Simulation summary

AuGaS2 [I-42d] by GGA-PBEsol => formation energy -0.38 eV per atom
ordered In0.125Ga0.875Se0.625S0.375 [P3m1], at 3 GPa by MGGAC => calculated smallest direct gap 2.253 eV